{"formula": "tetragonal PtPb₄", "sg": "P4/nbm, no. 125", "xc": "DFT (PBEsol)", "DOS within ~0.2 eV of EF [states/eV per atom]": 0.500}
{"formula": "cubic TiPtZn₂", "sg": "Fm3̄m, no. 225", "xc": "r2SCAN meta-GGA", "remark": "doubtful", "DOS within ~0.2 eV of EF [states/eV per atom]": 0.578}
{"formula": "rhombohedral Sc₂CO", "sg": "R3̄m, no. 166", "case": "under biaxial strain of +0.8% in the (0001) plane", "xc": "DFT (PBEsol)", "DOS within ~0.2 eV of EF [states/eV per atom]": 0.084, "E_strain [meV per atom]": 1.664, "direction-averaged in-plane stress σip (positive for tension) [GPa]": 3.105}
{"formula": "tetragonal W₂MoGe₃Si₃", "sg": "I4mm, no. 107", "xc": "DFT (PBEsol)", "DOS within ~0.2 eV of EF [states/eV per atom]": 0.175}